{"formula": "aqueous [Mo(C6H4O2)(OH)2(H2O)2]", "case": "distorted octahedral, triplet, ligand bound by 2 phenolic O; ligand, in any protonation state: catecholate", "xc": "B3LYP-D4/C-PCM with no outer waters", "shortest bond length from Mo to the ligand's phenolic O [Å]": 1.993, "longest bond length from Mo to the ligand's phenolic O [Å]": 2.031, "shortest molybdenum–hydroxide bond length [Å]": 1.918, "d_max(Mo–OH) [Å]": 1.951, "d_min(Mo–OH2) [Å]": 2.210, "maximum Mo–O(water) bond length [Å]": 2.302}